Computed values

formula & case & method & remark & result \\
\hline
OH-terminated amorphous HfO2 (6.7 OH nm⁻²) & reaction O-H* + Hf(NMe2)4 → O-Hf(NMe2)3* + HNMe2 (Hf(NMe2)4 = tetrakis(dimethylamido)hafnium) at a full inhibitor layer of butanethiol (bound by BuSH + OH* → C4H9S* + H2O; 3.3 per nm²), surface cell area 1.19 nm², p = 10 Pa & transition-state theory on ωB97M-V//r2SCAN+rVV10 & not checked against measurements; no saddle was found; one patch of a glass that a learned potential made; the products lie above the transition state; with estimated vibrations & log10 of the reactive sticking coefficient at 250 °C -2.9 \\
gas-phase abstraction reaction of H atoms with IrF6 to give IrF5 and HF & - & transition-state theory with Eckart tunneling on ωB97M-V//ωB97X-D3(BJ) & not checked against measurements; spin-contaminated; part of the path wasn't followed, so the barrier may be higher; strong spin-orbit coupling is left out & log10 of the reaction efficiency k/k_coll at 100 °C in the high-pressure limit -2.0; log10 of the reaction efficiency k/k_coll at 200 °C in the high-pressure limit -1.9; log10 of the reaction efficiency k/k_coll at 300 °C in the high-pressure limit -1.8; log10 of the reaction efficiency k/k_coll at 400 °C in the high-pressure limit -1.7 \\